Computed values

We ran r2SCAN+U on NaYVO4 (P-421m, no. 113) and found that its formation energy is -3.0 eV/atom.
We ran r2SCAN on Cs2Hg3Sn2 (P-43m, no. 215) and found that its formation energy is -0.2 eV/atom.
When Rb2BeTiO4 (C2221, no. 20) is calculated with r2SCAN, the formation energy is -2.7 eV/atom.
We ran r2SCAN on Na6Fe(SO4)(OH)6 (R3, no. 146) and found that its formation energy is -1.4 eV/atom.
When Li3Co4O8 (R-3m, no. 166) is calculated with r2SCAN+U, the formation energy is -1.5 eV/atom.
We ran r2SCAN+U on NaNiO2 (I-42d, no. 122) and found that its formation energy is -1.2 eV/atom.
We ran r2SCAN on BaPbF6 (R-3m, no. 166) and found that its formation energy is -3.0 eV/atom.
We ran r2SCAN+U on Sr2CoCrO5 (Ima2, no. 46) and found that its formation energy is -2.4 eV/atom.
We ran r2SCAN on Sc2RhIr4AlB2 (Cmmm, no. 65) and found that its formation energy is -0.9 eV/atom.
When LaNbSiO (P4/nmm, no. 129) is calculated with r2SCAN, the formation energy is -1.8 eV/atom.
We ran r2SCAN+U+rVV10 on Cs3FeCl4F2 (P4/mmm, no. 123) and found that its formation energy is -2.2 eV/atom.
We ran PBE on ThAsTe (I4/mmm) and found that its formation energy is -1.2 eV/atom.
When Li6NiN3 (Cm, no. 8) is calculated with r2SCAN, the formation energy is -0.3 eV/atom.
When Li2PdP (P63/mmc, no. 194) is calculated with r2SCAN, the formation energy is -0.7 eV/atom.
We ran r2SCAN+U on NaVF6 (R-3, no. 148) (nonmagnetic calculation) and found that its formation energy is -2.9 eV/atom.
When HfSiO4 (I41/amd, no. 141) is calculated with PBEsol, the formation energy is -3.2 eV/atom. In experiments on it, the formation enthalpy is -3.5422 eV/atom (hafnon (zircon structure), 298 K, drop solution calorimetry).
We ran r2SCAN+rVV10 on ZnIn2At4 (P21, no. 4) and found that its formation energy is -0.4 eV/atom.
We ran PBE on half-Heusler LuPtBi (F-43m, no. 216) and found that its formation energy is -1.0 eV/atom.
When Na2LiSb (P63/mmc, no. 194) is calculated with r2SCAN+rVV10, the formation energy is -0.6 eV/atom.
We ran r2SCAN on Ba2MgMoO6 (R-3m, no. 166) and found that its formation energy is -2.8 eV/atom.
When Ra2MgS3 (Pnma, no. 62) is calculated with r2SCANh, the formation energy is -2.1 eV/atom.
When DyNbRh6 (Fm-3m, no. 225) is calculated with r2SCAN, the formation energy is -0.6 eV/atom.
When Na2BeSnS4 (I-42m, no. 121) is calculated with r2SCAN+rVV10, the formation energy is -1.0 eV/atom.
We ran r2SCAN+rVV10 on AgRhP2Se6 (P-31c, no. 163) and found that its formation energy is -0.3 eV/atom.
We ran r2SCAN+rVV10 on ordered MoTe1.25Se0.75 (P3m1, no. 156) and found that its formation energy is -0.4 eV/atom.
When CuC2S2 (C2/m, no. 12) is calculated with r2SCAN+rVV10, the formation energy is 0.0 eV/atom.
When UFeSi2 (P21/m, no. 11) is calculated with PBE, the formation energy is -0.5 eV/atom.
When Ti3CoB2 (P3m1) is calculated with r2SCAN, the formation energy is -0.5 eV/atom.
When Eu2SF2 (P-3m1, no. 164) is calculated with r2SCAN+rVV10, the formation energy is -3.5 eV/atom.
When Sc2Zr6In (P-6m2, no. 187) is calculated with r2SCAN, the formation energy is -0.1 eV/atom.
We ran r2SCAN on GdNiC2 (Amm2, no. 38) and found that its formation energy is -0.4 eV/atom.
When ReGaSi (I4mm, no. 107) is calculated with r2SCAN, the formation energy is -0.3 eV/atom.